TiTa4W5 (P4/mmm) was studied in WC, where its electronic density of states near the Fermi level (within about 0.2 eV) equals 0.922 states/eV per atom.